Computed values

amorphous 1:3:2 indium-gallium-zinc oxide, Zn atom (bonded to 4 O at 1.92 to 2.06 Å), pristine, quenched model 8
functional: LAK on r²SCAN geometries
remark: such values missed their lab check; a learned potential made the glass
quadrupole coupling C_Q of ⁶⁷Zn: -18.4 MHz

amorphous Ga-Zn mixed oxide with a molar Ga-to-Zn ratio of 1:2, Zn atom (bonded to 3 O; 3.28 Å from the defect) at an O vacancy (charge +2; the missing O was bonded to 1 Ga and 3 Zn; nearest metals Zn at 2.3 Å, Zn at 2.8 Å, Zn at 3.3 Å, Zn at 3.3 Å and Zn at 3.6 Å)
functional: LAK on r²SCAN geometries
remark: such values missed their lab check; a learned potential made the glass; includes a lasting rearrangement of the glass
quadrupole coupling C_Q of ⁶⁷Zn: 56.4 MHz

amorphous 3:2:1 indium-gallium-zinc oxide, Zn atom (bonded to 4 O at 1.94 to 2.08 Å), pristine, quenched model 5
functional: LAK on r²SCAN geometries
remark: such values missed their lab check; a learned potential made the glass
quadrupole coupling C_Q of ⁶⁷Zn: 22.0 MHz

amorphous In-Zn mixed oxide with a molar In-to-Zn ratio of 1:3, Zn atom (bonded to 4 O at 1.90 to 2.03 Å) (the highest in coupling of 4 such), pristine, quenched model 5
functional: LAK on r²SCAN geometries
remark: such values missed their lab check; a learned potential made the glass
quadrupole coupling C_Q of ⁶⁷Zn: 34.5 MHz